Simulation summary

At the RPBE//r2SCAN+rVV10 level, HCl/hydroxylated m-ZrO2(-111), θ(HCl) = 6.0 nm⁻², bridging OH before adsorption 4.5 nm⁻² (1.33 nm² supercell) (remark: a rebuilt layer, which a real surface needn't reach) shows a vacuum-level shift ΔE_vac from the unmodified surface, with the slab-interior potential as reference of 1.65 eV.
At the rev-vdW-DF2//r2SCAN+rVV10 level, the hydroxylated (101) surface of α-cristobalite SiO2, initially with 4.9 single silanol groups nm⁻², after adsorbing 4.9 HCl nm⁻² (1.63 nm² supercell) shows a vacuum-level shift ΔE_vac from the unmodified surface, with the slab-interior potential as reference of 0.98 eV.